At the HSE06+rVV10 on r²SCAN+rVV10 geometries level, one lead atom on a suspended hexagonal BN single layer with a four-atom nanopore centred on a missing N site, its three neighbours also missing (adsorption site, 68-atom periodic sheet) shows a highest occupied eigenvalue aligned to the electrostatic vacuum potential on the atom's side of -6.32 eV and an E$_{LUMO}$ − E$_{vac}$ (atom side) of -4.39 eV.

At the RPBE on r²SCAN+rVV10 geometries level, a shorted capacitor of tetragonal (P4mm) PbTiO3 (001) between RuO2-ended SrRuO3(001) electrodes (21 cation planes thick, ending in PbO, cubic perovskite SrRuO3 strained to fit the film, abrupt single-domain model) (remark: the same calculation in r2SCAN+rVV10 missed its lab check; carriers spilled into the film in r2SCAN+rVV10, so barriers and fields reflect a pinned band edge, not the interface; includes any change in the interface's bonding) shows a change in electron Schottky barrier height on polarization reversal (P away from minus toward the electrode) of 1.28 eV.

According to r²SCAN+rVV10, a free-standing (112) film of 8 cation layers cut from tetragonal (P42/nmc) Hf0.5Zr0.5O2 (indexed on a 3.6 × 3.6 × 5.2 Å cell, Hf and Zr in alternate planes, at -1.5% biaxial strain, bare) (remark: not checked against measurements) has a d_7,8 (cation layers numbered from the higher-E$_{vac}$ surface) of 1.583 Å.

At the r²SCAN with a full core hole level, an O atom (of a hydroxyl; neighbours Zn at 1.99 Å (which has 5 O), Ga at 2.01 Å (5 O), Zn at 2.25 Å (4 O); H at 0.989 Å; 0.99 Å from the defect) at interstitial H (charge +1; as a hydroxyl; nearest metals Ga at 2.5 Å, Zn at 2.5 Å, Zn at 2.7 Å, Ga at 2.7 Å and Ga at 2.8 Å) in amorphous InGaZnO4 (1 eV broadening, energy scale calibrated to ZnO's measured peak) (remark: not checked against measurements; a learned potential made the glass; includes a lasting rearrangement of the glass) shows a cross section at the 1st of 2 maxima in the O K-edge NEXAFS spectrum of 0.90 Mb and an O K-edge XAS intensity at the top of peak 2 of 2 (as a cross section) of 1.42 Mb.

At the r²SCAN+rVV10 level, Zn,O-codoped wurtzite Al$_{0.75}$Sc$_{0.25}$N with 8.33% of the cation sites occupied by Zn and 8.33% of the anion sites by O (zero stress, single Al$_{32}$Sc$_{12}$Zn$_4$N$_{44}$O$_4$ SQS, homogeneous polarization switching via the nonpolar h-BN-like phase) (remark: this method missed its lab check; real films switch at far lower fields) shows an intrinsic E$_c$ from the steepest slope of the path (forward) of 17.6 MV/cm and an intrinsic coercive field for backward switching, from the steepest slope of the energy path of 16.2 MV/cm.

At the rev-vdW-DF2 level, Cl in place of one Ti atom 2.2 Å below the TiN(100) surface (Cl shifts off the site during geometry optimization) (remark: this method missed its lab check on pure metals; metastable, as the impurity lies over 1 eV lower away from the site; reference state: run without spin, though it may be magnetic) shows an energy change on moving the impurity to this site from an equivalent site 4.2 Å below the surface of 0.75 eV.

According to PBE0-D3(BJ)//ωB97X-D3(BJ), gaseous CoCp(CO)(N2) (name: carbonyl(cyclopentadienyl)(dinitrogen)cobalt) (remark: not checked against measurements; the double hybrid and the other functionals disagree; a ground state's spin is unsure; the ion is at best metastable) has an adiabatic electron affinity EA_ad of 0.80 eV.

According to DFT-PBEsol, polar orthorhombic (Pca21) Hf0.5Zr0.5O2 with Sc on 6.25% of the cation sites and F on 3.12% of the anion sites (stress-free, one quasi-random Hf15Zr15Sc2O62F2 cell, single domain, axis 1 the long one and 3 along the polarization as counted from fluorite) (remark: not checked against measurements) has a second-order elastic constant C44 of 84 GPa, a second-order elastic constant C55 of 86 GPa and a second-order elastic constant C66 of 122 GPa.

At the r²SCAN+rVV10 level, wurtzite-structure AlN with 16.7% of its cation sites occupied by B ((0001) film, -2% biaxial strain, one Al$_{40}$B$_8$N$_{48}$ SQS, single-domain) (remark: not checked against measurements; linear only in small strains) shows a second-order elastic constant C11 of 487 GPa, a second-order elastic constant C12 of 182 GPa, a second-order elastic constant C13 of 124 GPa, a second-order elastic constant C33 of 333 GPa and a second-order elastic constant C44 of 126 GPa.

At the rev-vdW-DF2//r²SCAN+rVV10 level, the reaction Al(C2H5)* + F* + Zn(C2H5)2(g) → Al(C2H5)2* + ZnF(C2H5)(g) at a top Al atom (originally bonded to 2 O and 2 F) on amorphous Al2O3 with 7.2 F per nm² (1.11 nm² cell) (remark: not checked against measurements; a state may be metastable; one patch of a glass that a learned potential made; the surface is metastable, as it has a lower form) shows a ligand uptake energy (negative = exothermic) of 1.03 eV.

According to HSE06 ΔSCF, a Si atom (bonded to 4 O at 1.62 to 1.64 Å; 1.8 Å into the amorphous SiO2 from the Si0.75Ge0.25/SiO2 interface at the channel's upper face) in a stack of HfO$_2$/SiO$_2$ on s-Si$_{0.75}$Ge$_{0.25}$(001) (pseudomorphic to Si) (remark: atoms' shifts narrowly missed their lab check; one small model of the interface; the alloy is an ordered stand-in; the frozen core made Si's shifts 12% too large in test molecules; includes this model's interface dipole) has a Si 2p CLS vs. mean BE inside Si$_{0.75}$Ge$_{0.25}$ of 3.70 eV.

According to r²SCAN ΔSCF on r²SCAN+rVV10 geometries, a Ga atom (in GaHO; bonded to O, and to 4 O of the surface) of the adsorbed product of the step (O)2GaEt* + H2O → (O)2Ga(OH)* + C2H6 (earlier: GaEt3 binds at O-H and loses Et as C2H6, then the grafted group loses Et as C2H6 to another O-H) on hydroxyl-terminated beta-Ga$_2$O$_3$ (010) surface carrying 5.8 OH/nm² at terminal sites and 5.8 OH/nm² at bridging sites (0.73 nm⁻² coverage) (remark: its lab check passed, but had no case like this; its calibration, in a metal, may not carry over; the product may have lower forms) has a Ga 2p3/2 BE (vs. E$_{vac}$ of the adsorbate-free surface, one-point calibration to experiment) of 1122.44 eV.

According to optB88-vdW//rev-vdW-DF2, breakdown of CH$_3$NH$_2$ already adsorbed on molybdenum (321) into CH$_3$* and NH$_2$* (remark: not checked against measurements) has a ΔE of reaction with adsorbates at infinite separation of -1.74 eV.

At the PBE0-D3(BJ)/SMD//B3LYP-D4 with no outer waters level, the aqueous equilibrium [Co(H2O)6]²⁺ + C2H4O7P2⁴⁻ ⇌ [Co(C2H4O7P2)(H2O)4]²⁻ + 2 H2O (ligand, in any protonation state: 1-hydroxyethane-1,1-diphosphonate) (remark: the same calculation in ωB97M-V/SMD missed its lab check; the method's mean absolute error on like measurements is 8.8 log units) shows a log stability constant (log₁₀ K) at 25 °C of 30.1.

According to transition-state theory on ωB97M-V//r²SCAN+rVV10, the reaction O-H* + HfI4 → O-HfI3* + HI at a full inhibitor layer of acetic acid (bound by AcOH + OH* → C2H3O2* + H2O; 3.4 per nm²), less one molecule per cell, on OH-terminated amorphous SiO$_2$ (4.1 OH nm⁻²) (cell footprint 1.45 nm², gas pressure set to 10 Pa) (remark: not checked against measurements; an unconfirmed saddle; one patch of a glass that a learned potential made; the slab has a lower form; with estimated vibrations) has an activation energy of the reaction from the adsorbed state, from the local Arrhenius slope at 250 °C of 0.75 eV, a base-10 logarithm of the unimolecular rate constant from the adsorbed state in s⁻¹ at 250 °C of 5.9, a log10 of the reverse rate constant in s⁻¹ at 250 °C of 8.2 and a lg of the reactive collision probability at the surface at 250 °C of 0.0.

At the LC-ωPBE-D3(BJ)/SMD//B3LYP-D4 with no outer waters and a literature proton hydration energy level, the protolytic equilibrium [AsO(OH)$_3$] ⇌ [AsO$_2$(OH)$_2$]⁻ + H⁺ in aqueous medium (remark: the same calculation in ωB97M-V/SMD missed its lab check; the method's mean absolute error on like measurements is 4.1 log units) shows an acid dissociation exponent at 25 °C of 5.6.

At the r²SCAN+rVV10 level, the band of the Cu-S stretch of S bonded to C and two Cu (mixed with the skeletal bend at S bonded to C and two Cu; skeletal bend at CH2 bonded to C and S; one mode per cell) at the reacting site after the step EtSH → SEt* + H* (EtSH dissociates at a bond to H) on bare Cu(111) (0.9 nm² cell) (remark: not checked against measurements; the product may have lower forms) shows an infrared intensity I$_⊥$ (per cell, field perpendicular to the surface plane) of 2.5 km/mol.

According to r²SCAN on r²SCAN+rVV10 geometries, a surface O atom (bonded to 2 H and Hf; 0.2 Å above the adsorbate-free surface's top heavy atom) beside intact adsorbed HfI4 on hydroxylated m-HfO$_2$($\bar{1}$11) with terminal and bridging OH coverages of 2.3 and 2.3 nm⁻² (0.76 nm⁻² coverage) (remark: at best metastable, as a reacted form is lower; a bond of the surface opens) has a ground-state Bader charge of O of -1.31 e and a final-state partial charge on O from Bader analysis, including the charge of the core hole of -0.88 e.

At the DFT-r2SCAN level, silver diffusing interstitially in TaC [Fm$\bar{3}$m] shows a Q$_B$(Ag, TS) from Bader charge analysis of -0.03 e, a μ(Ag) at the transition state of 0.0 Bohr magnetons, a relaxation volume at the saddle point of 26.9 Å3, a d$_{min}$(Ag-C) at the TS of 1.96 Å and a d$_{min}$(Ag-Ta) at the TS of 2.28 Å.

According to HSE06 (relaxed in HSE06), incorporated water (one molecule, as H2O or two hydroxyls) in amorphous In-Ga-Zn-O with [In]:[Ga]:[Zn] = 5:1:6 (at a site beside a void where it rests at charge 0 as two hydroxyls, with O bonded to Zn at 2.01 Å, Zn at 2.18 Å, In at 2.21 Å, and O bonded to Ga at 2.04 Å, In at 2.35 Å, Zn at 2.38 Å) (remark: a learned potential made the glass; not checked against measurements, and a related check on crystals missed; one site in one model; includes a lasting rearrangement of the glass) has an energy of the dissociated state (two OH groups) relative to the molecular state of -0.51 eV.

According to RPA@PBEsol//r²SCAN+rVV10, TiCl4 adsorbed on bare rutile TiO2(110) (coverage 0.87 per nm², intact) (remark: not checked against measurements; depends on the slab's thickness; at best metastable, as a reacted form is lower in r2SCAN+rVV10) has an adsorption energy, defined as E(adsorbate/surface) − E(surface) − E(free adsorbate) of -0.64 eV.

According to harmonic transition-state theory on rev-vdW-DF2, the reaction OSiO* → SiO* + O* on Si-terminated TaSi2(10-12) (remark: this method missed its lab check on barriers) has a base-10 logarithm of the forward reaction rate constant in s⁻¹ at 200 °C of 7.5, a base-10 logarithm of the forward reaction rate constant in s⁻¹ at 300 °C of 8.4 and a base-10 logarithm of the forward reaction rate constant in s⁻¹ at 400 °C of 9.1.

At the transition-state theory on r²SCAN+rVV10 level, a single Mo adatom on the Ta(110) surface alloy with 25 at.% Sn in the outermost layer (remark: not checked against measurements; the added element's arrangement is assumed) shows a single-path hopping rate in the most favorable direction at 25 °C of 8.1e-13 s⁻¹, a single-path hopping rate in the most favorable direction at 100 °C of 8.7e-08 s⁻¹, a single-path hopping rate in the most favorable direction at 250 °C of 0.047 s⁻¹ and a single-path hopping rate in the most favorable direction at 400 °C of 72 s⁻¹.

At the r²SCAN ΔSCF level, an added O atom (bonded to 6 Ti at 2.12 to 2.25 Å; 1.1 Å into the electrode from the electrode's outer plane that the polarization points towards) at O on N's site (1.1 Å into the electrode from the electrode's outer plane that the polarization points towards) in a stack of TiN(111)–orthorhombic Hf$_{0.5}$Zr$_{0.5}$O$_2$–TiN(111) sandwich structure with its oxygen content raised by 5.6 atoms/nm² (remark: atoms' shifts narrowly missed their lab check; one small model of the interface; the oxide has a head-to-head domain wall) shows a Fermi-level-referenced O 1s binding energy (calibrated with one measured line) of 532.03 eV.

According to ωB97M-V/SMD//B3LYP-D4, the aqueous oxidation of the Si-H bond of SiH2(SiH3)-H (a cluster model of silicon) by HO2⁻ (3 further explicit waters, etchant at 1 mol/L, multistep oxidation) (remark: this method missed its lab check; the change with temperature is unreliable) has a free energy of activation ΔG$_{act}$ (80 °C, max. rise from reactants or any prior minimum) of 93.5 kJ/mol and a log10(k$_{Eyring}$/s⁻¹) per bond at 80 °C with 1 mol/L etchant of -1.0.

According to transition-state theory on RPBE//r²SCAN+rVV10, the reaction O-GaMe2* + H2O → O-GaMe(OH)* + CH4 (co-reactant's ligand exchange; following O-H* + GaMe3 → O-GaMe2* + CH4; the grafted Ga is bonded to one O and one OH of the surface) on hydroxylated wz-ZnO(0001) with 5.6 bridging OH per nm² (1.08 nm² supercell) (remark: r2SCAN+rVV10 missed its lab check on barriers; the barrier may be largely the molecule's release from another site; the polar slab has an unscreened field) has a decadic logarithm of the rate per available site in 1/s, from the gas phase over the barrier, at 1 Torr and 200 °C of -4.3, a decadic logarithm of the rate per available site in 1/s, from the gas phase over the barrier, at 1 Torr and 300 °C of -3.3, a decadic logarithm of the rate per available site in 1/s, from the gas phase over the barrier, at 1 Torr and 400 °C of -2.6, a common logarithm of the rate constant in s⁻¹ for the adsorbed reactant to cross the barrier at 100 °C of -2.4, a common logarithm of the rate constant in s⁻¹ for the adsorbed reactant to cross the barrier at 200 °C of 0.9 and a common logarithm of the rate constant in s⁻¹ for the adsorbed reactant to cross the barrier at 300 °C of 3.0.

According to rev-vdW-DF2//r²SCAN+rVV10, the etch step (*Ge)2(*GeH)GeH + HBr(g) → (*Ge)2(*GeH)GeBr + H2(g) (HBr replacing H) on H-Ge(100) surface (2×1, 1 H on each dimer atom) (cell area 1.28 nm²) (remark: not checked against measurements) has a binding energy of the reactant to the surface (negative if bound) of -0.21 eV, an E$_{rxn}$ (non-interacting products minus non-interacting reactants) of -0.94 eV, a reaction energy from separated reactants to adsorbed products of -0.98 eV and a desorption energy of the gas-phase product of 0.04 eV.

According to HSE06 on r²SCAN geometries, ZnO (space group P63mc) doped with 2.6×10²¹ cm⁻³ Ga (6.25% of the Zn sublattice) (periodically doped with neutral impurities, r2SCAN cell parameters from before doping, excluding SOC) (remark: this method missed its lab check) has a Burstein–Moss shift of the undoped host at the same electron concentration in the rigid-band approximation of 1.999 eV, an electron optical mass (pristine host, rigid-band model, same carrier concentration) of 0.550 m0 and an unscreened plasma energy of the undoped host in the rigid-band approximation at the same electron concentration of 2.57 eV.

According to ωB97M-V//ωB97X-D3(BJ), the gas-phase ion-pair formation e⁻ + BaMe → Ba⁺ + CH3⁻ + e⁻ (remark: not checked against measurements) has a 0 K thermochemical limit for the reaction of 6.90 eV.

According to transition-state theory on optB88-vdW//r²SCAN+rVV10, the reaction Hf(MeCp)2Me2 → C14H19Hf* + H* (by C-H scission; Hf(MeCp)2Me2 = dimethylbis(methylcyclopentadienyl)hafnium) at a full inhibitor layer of aniline (bound by aniline → C6H6N* + ½ H2; 2.0 per nm²) on bare W(110) (1.48 nm² cell, gas at 10 Pa) (remark: not checked against measurements; an unconfirmed saddle; assumes that the H is carried off; with estimated vibrations) has a base-10 logarithm of the per-site net rate in s⁻¹ at 150 °C, assuming no competing reactions of 0.9, a base-10 logarithm of the per-site net rate in s⁻¹ at 250 °C, assuming no competing reactions of 0.1 and a base-10 logarithm of the per-site net rate in s⁻¹ at 350 °C, assuming no competing reactions of -0.4.

At the DFT-r2SCAN level, the 3C polytype of SiC (F-43m) with aluminum substituting for 3.7% of the carbon at a dopant density of 1.8×10²¹ cm⁻³ (periodically doped with neutral impurities, r2SCAN cell parameters from before doping, excluding SOC) (remark: not checked against measurements) shows a band velocity relative to the undoped band's (corrected for the array's band folding, valence band, at the level that one hole per dopant would reach) of 0.73, an unfolded VB spectral weight retention at the one-hole-per-dopant level of 66 %, a share of the band on Al (valence band, at the level that one hole per dopant would reach) of 1.3 % and a share of the band on the replaced atom before doping (valence band, at the level that one hole per dopant would reach) of 2.7 %.

According to harmonic transition-state theory on r²SCAN+rVV10//rev-vdW-DF2, CH$_3$CH* + O* -> CH$_3$C* + OH* on Ni (111) (remark: the same calculation in rev-vdW-DF2 missed its lab check on barriers) has a log10 of the forward rate constant in s⁻¹ at 200 °C, per site at unit coverages of 2.4, a log10 of the forward rate constant in s⁻¹ at 300 °C, per site at unit coverages of 4.4, a log10 of the forward rate constant in s⁻¹ at 400 °C, per site at unit coverages of 5.7 and a log10 of the reverse reaction rate per site in s⁻¹ at unit coverages and 300 °C of -0.2.